{"compound": "cubic Sn4Ag4MnLi3", "space_group": "P-43m", "method": "DFT-r2SCAN", "formation energy from the elements [eV per atom]": -0.1}
{"compound": "rhombohedral Zr2ZnN3", "space_group": "R3m", "method": "DFT-r2SCAN", "formation energy from the elements [eV per atom]": -1.4}
{"compound": "tetragonal Zr4GaN4", "space_group": "P4mm", "method": "DFT-r2SCAN", "formation energy from the elements [eV per atom]": -1.6}
{"compound": "Cs2LiAlAs2", "space_group": "Cmce", "method": "r2SCAN+rVV10", "formation energy from the elements [eV per atom]": -0.8}
{"compound": "rhombohedral ThC2N4", "space_group": "R-3", "method": "DFT-r2SCAN", "formation energy from the elements [eV per atom]": -0.7}
{"compound": "TlInTeO6", "space_group": "Cmmm", "method": "r2SCAN+rVV10", "formation energy from the elements [eV per atom]": -1.3}
{"compound": "tetragonal Ni2Co2LaCsGe4", "space_group": "P-4m2", "method": "DFT-r2SCAN", "formation energy from the elements [eV per atom]": -0.3}
{"compound": "triclinic Ga2Fe3Mn4", "space_group": "P-1", "method": "DFT-r2SCAN", "formation energy from the elements [eV per atom]": -0.1}
{"compound": "Mg18Ni8ZnGaSb8Te12", "space_group": "Pm", "method": "r2SCAN+rVV10", "formation energy from the elements [eV per atom]": -0.7}
{"compound": "tetragonal Sn8CuSr7O24", "space_group": "P4mm", "method": "r2SCANh", "formation energy from the elements [eV per atom]": -2.3}
{"compound": "orthorhombic Hg7Pd3", "space_group": "Immm", "method": "DFT-r2SCAN", "formation energy from the elements [eV per atom]": -0.1}
{"compound": "orthorhombic AlYS3", "space_group": "Pnma", "method": "DFT-r2SCAN", "formation energy from the elements [eV per atom]": -1.8}